Computed values

3C-silicon carbide (space group F-43m), Si_C defect, N↑ − N↓ equivalent to 1 μB at q = +1 and 0 μB at q = 0 by DD-r²SCAN (remark: the carrier changes its orbital on the way; from an extrapolated curve; such barriers missed their lab check, and real ones can be far lower) → height of the crossing point above the initial-state minimum in the configuration coordinate diagram, hole capture at q = 0 0.02 eV
monoclinic hafnia (space group P21/c), W_Hf–H_i, N↑ − N↓ equivalent to 1 μB at q = 0 and 2 μB at q = -1 by hybrid DFT (HSE06) (remark: such barriers missed their lab check, and real ones can be far lower) → ΔE_b for electron capture, q = 0 (classical, from potential energy curves along the configuration coordinate) 0.01 eV, ΔE_b for e⁻ capture (Marcus), initial charge state 0 0.02 eV
HZO (space group Pc), V_Hf defect, N↑ − N↓ equivalent to 1 μB at q = -3 and 0 μB at q = -4 by DD-r²SCAN (remark: one charge is never the lowest (negative U); the carrier changes its orbital on the way; such barriers missed their lab check, and real ones can be far lower) → ΔE_b for electron capture, q = -3 (classical, from potential energy curves along the configuration coordinate) 1.04 eV, ΔE_b for e⁻ capture (Marcus), initial charge state -3 1.00 eV
wurtzite zinc(II) oxide, Ga_Zn–V_O, N↑ − N↓ equivalent to 1 μB at q = +2 and 0 μB at q = +1 by DD-r²SCAN (remark: one charge is never the lowest (negative U); the pair isn't bound at some charges; such barriers missed their lab check, and real ones can be far lower) → ΔE_b for electron capture, q = +2 (classical, from potential energy curves along the configuration coordinate) 0.25 eV, ΔE_b for e⁻ capture (Marcus), initial charge state +2 0.13 eV, Marcus barrier for hole capture in charge state +1 0.01 eV
wurtzite AlN (space group P63mc), C on Al's site, net spin 1 μB at charge 0 and 0 μB at charge -1 by hybrid DFT (HSE06) (remark: such barriers missed their lab check, and real ones can be far lower) → ΔE_b for electron capture, q = 0 (classical, from potential energy curves along the configuration coordinate) 0.00 eV, ΔE_b for e⁻ capture (Marcus), initial charge state 0 0.00 eV, Marcus barrier for hole capture in charge state -1 0.91 eV
alpha-aluminum oxide, C_O–H_i, μ_tot(q = +2) = 1 μB, μ_tot(q = +1) = 0 μB, q = +2 in a metastable atomic configuration by DFT (r2SCAN) (remark: one charge is never the lowest (negative U); such barriers missed their lab check, and real ones can be far lower) → ΔE_b for electron capture, q = +2 (classical, from potential energy curves along the configuration coordinate) 2.35 eV, height of the crossing point above the initial-state minimum in the configuration coordinate diagram, hole capture at q = +1 0.04 eV, Marcus barrier for hole capture in charge state +1 0.05 eV
diamond cubic silicon, N_Si–O_i, N↑ − N↓ equivalent to 1 μB at q = 0 and 0 μB at q = -1 by DFT (r2SCAN) (remark: from an extrapolated curve; such barriers missed their lab check, and real ones can be far lower) → height of the crossing point above the initial-state minimum in the configuration coordinate diagram, hole capture at q = -1 0.24 eV
β-Ga2O3 (space group C2/m), N on O's site next to a vacancy of O, on the O site with 4 Ga neighbours at a mean 2.01 Å and the O site with 3 Ga neighbours at a mean 1.87 Å, net spin 1 μB at charge 0 and 0 μB at charge -1, in a metastable form at charge 0 by DFT (r2SCAN) (remark: one charge is never the lowest (negative U); such barriers missed their lab check, and real ones can be far lower) → ΔE_b for electron capture, q = 0 (classical, from potential energy curves along the configuration coordinate) 0.02 eV, ΔE_b for e⁻ capture (Marcus), initial charge state 0 0.04 eV
alpha-gallium(III) nitride, Ca_Ga–Cd_Ga, μ_tot(q = -1) = 1 μB, μ_tot(q = -2) = 0 μB, q = -2 in a metastable atomic configuration by DD-r²SCAN (remark: the pair isn't bound at some charges; from an extrapolated curve; such barriers missed their lab check, and real ones can be far lower) → height of the crossing point above the initial-state minimum in the configuration coordinate diagram, hole capture at q = -2 0.66 eV